Calculated properties

CuPO₃F·2H₂O [P2₁/c] by r²SCAN+U+rVV10 => nearest-neighbour bond length d(H–O) 0.98 Å, nearest-neighbour bond length d(P–O) 1.50 Å, nearest-neighbour bond length d(P–F) 1.57 Å, nearest-neighbour bond length d(Cu–O) 1.91 Å